- amorphous Al2O3 film surface with an areal OH density of 7.2/nm², reaction O-H* + Hf(NMe2)4 → O-Hf(NMe2)3* + HNMe2 (Hf(NMe2)4 = tetrakis(dimethylamido)hafnium) at a full inhibitor layer of bis(dimethylamino)dimethylsilane (bound by SiMe2(NMe2)2 + H* → SiC4H12N* + C2H7N; 1.8 per nm²), less one molecule per cell,, 1.11 nm² periodic slab, gas held at 10 Pa: transition-state theory on rev-vdW-DF2//r2SCAN+rVV10 (remark: not checked against measurements; one patch of a glass that a learned potential made; the slab has a lower form; with estimated vibrations) decadic logarithm of the reaction probability per incident molecule at 250 °C 0.0
- atomic N adlayer on Co/Si-terminated CoSi2(110), lateral cell area: 1.21 nm²: rev-vdW-DF2 (remark: the surface itself rearranges; may be far too high, as forms that rebuild the surface were set aside) electron work function at a surface coverage of 14.0 nm⁻² 5.62 eV, q_Bader per adsorbate (average, 14.0 nm⁻²) -2.01 e, electron work function at a surface coverage of 14.8 nm⁻² 5.55 eV, q_Bader per adsorbate (average, 14.8 nm⁻²) -1.99 e
- Rh(111): BHOC(CH3)(CHC(CH3)(O))* -> BOC(CH3)(CHC(CH3)(O))* + H*: harmonic transition-state theory on optB88-vdW//rev-vdW-DF2 (remark: the same calculation in rev-vdW-DF2 missed its lab check on barriers) log10 of the reverse rate constant in s⁻¹ at 300 °C, per site at unit coverages 11.0
- the reaction BCl2* → BCl* + Cl* on Ru(0001): r2SCAN+rVV10//rev-vdW-DF2 (remark: the same calculation in rev-vdW-DF2 missed its lab check) activation energy (Ea) relative to the adsorbed reactant state 0.03 eV
- amorphous SiO2 with 4.1 OH per nm², gain peak (mostly the O-H stretch of OH bonded to Si) in the infrared difference spectrum (after less before, reacting groups only, field normal to the surface, 20 cm-1 line width) of the step O-H* + SiH3(NiPr2) → O-SiH3* + HNiPr2, 1.5 nm² cell: r2SCAN+rVV10 (remark: not checked against measurements; one small patch, and a learned potential made the glass; the product may have lower forms) increase in IIR per cell, reported as one line of the same peak amplitude 5.0 km/mol
- gaseous CoCp(CO)(NH3)⁺, doublet, cation of: ammine(carbonyl)(cyclopentadienyl)cobalt: B2GP-PLYP-D3(BJ)//ωB97X-D3(BJ) (remark: spin-contaminated) electronic energy of the quartet relative to the doublet 0.69 eV
- reaction CHC* → CH* + C* on Si-terminated TiSi(210) (axes b < c < a): harmonic transition-state theory on optB88-vdW//rev-vdW-DF2 (remark: the same calculation in rev-vdW-DF2 missed its lab check on barriers; the surface itself rearranges) log₁₀ of the forward rate constant kf (s⁻¹) at 200 °C 3.6, log₁₀ of the forward rate constant kf (s⁻¹) at 300 °C 5.3, log₁₀ of the forward rate constant kf (s⁻¹) at 400 °C 6.5, log10 of the reverse rate constant in s⁻¹ at 300 °C, per site at unit coverages 8.7
- Si(110) with top-site H termination (one H per top Si atom) and 9.6 Cl per nm² substituted for H, removal of one surface atom as SiCl(g), A = 1.25 nm² per surface cell: r2SCAN+rVV10 (remark: not checked against measurements; an upper bound) lowest-energy removal cost among the sites examined, any ligands taken off the surface 4.86 eV
- the gas-phase dissociative ionization e⁻ + BI2 → BI + I⁺ + 2 e⁻: B2GP-PLYP-D3(BJ)//ωB97X-D3(BJ) (remark: not checked against measurements) reaction threshold energy from thermochemistry at 0 K 12.52 eV
- transition state of the gas-phase reaction Si(CH3)3(N(CH3)2) + HOSiH2OSiH2OH → Si(CH3)3(OSiH2OSiH2OH) + HN(CH3)2, singlet path; second reactant: a molecular model of a pair of neighbouring silanols; surface modeled: silica: ωB97X-D3(BJ) forming H–N bond length 1.03 Å, Mayer bond order of the forming H-N bond 0.87
- rutile GeO2 [P42/mnm], N on O's site, charge +2, spin 1/2, about C1 symmetry, nucleus: Ge with 5 O at 1.76 to 2.18 Å and 1 N at 1.86 Å, 1.86 Å from the atom with the most spin: PBEsol on HSE06 geometries (remark: this charge is never the stable one; the sign means little, as η is near 1) CQ(⁷³Ge) 32.4 MHz
- amorphous Si3N4 surface with 4.3 NH2 nm⁻² and 4.3 NH nm⁻², reaction Mo(CO)6 → Mo(CO)5* + CO at a full inhibitor layer of methanesulfonic acid (bound by MeSO3H + NH2* → CH3SO3* + NH3; 3.4 per nm²), less one molecule per cell,, slab cell with a surface area of 1.16 nm²: r2SCAN+rVV10 (remark: not checked against measurements; its edge-sharing tetrahedra may be unusually reactive; one patch of a glass that a learned potential made; the slab has a lower form) apparent barrier (transition state vs. separated reactants) 0.82 eV, reaction barrier from the adsorbed state 1.51 eV, shift of the transition-state energy by the inhibitor, inhibited less uninhibited surface, each at its best site 0.28 eV, energy of the adsorbed products relative to the separated reactants 0.34 eV, overall reaction energy, separated reactants to separated products 0.50 eV
- nickel monosilicide [Pnma], Ni-on-Si antisite: RPBE + dilute-defect thermodynamics (remark: not checked against measurements) apparent activation energy of defect formation at 300 °C in the perfectly stoichiometric compound 1.56 eV, apparent activation energy of defect formation at 300 °C for a 0.2 at.% Ni excess -0.01 eV, apparent activation energy of defect formation at 300 °C for a 0.2 at.% Si excess 3.77 eV
- aqueous reaction HOOCCOOH + In(OH)2(OGa(OH)2(H2O))(H2O) → Ga(OH)2(OC(O)(C(O)(OH)))(H2O) + In(OH)3(H2O), 1 M undissociated species in pure water, implicit solvent only: LC-ωPBE-D3(BJ)/SMD//B3LYP-D4 (remark: checked against only a few measurements) free-energy change ΔG from reactants to products at 25 °C 9.8 kJ mol⁻¹
- the third intermediate in the aqueous cleavage of the Si-O bond of Si(OH)2F-OSi(OH)3 (a cluster model of SiO2) by water, 3 further explicit waters, in pure water, associative path; at this point: adduct: B3LYP-D4/C-PCM silicon–oxygen separation along the bond to the leaving group 1.893 Å
- amorphous InGaZnO4, O atom (bonded to 2 Ga and 1 Zn; 2.85 Å from the defect) at an O vacancy holding two H (charge 0; as two H on metals; the missing O was bonded to 1 Ga and 2 Zn; nearest metals Zn at 1.5 Å, Zn at 2.7 Å, Zn at 2.8 Å, Zn at 3.5 Å and Ga at 3.5 Å): DFT-r2SCAN (remark: not checked against measurements; a learned potential made the glass; the structure isn't a minimum in HSE06; includes a lasting rearrangement of the glass; with the core hole its sign may differ) initial-state O 1s core-level shift (CLS) from the mean O binding energy in the defect-free film 0.15 eV, initial-state O 1s core-level binding energy shift relative to the same atom in the defect-free structure 0.11 eV